W4S3O5 [Cm] | PBE+D3(BJ) | directional harmonic mean hole mass ⟨1/mh*⟩⁻¹: 0.590 mₑ
MgP2SnS6 [C2, no. 5], 2D slab, 1L nanosheet | r²SCAN+rVV10 | directional harmonic mean hole mass ⟨1/mh*⟩⁻¹: 0.829 mₑ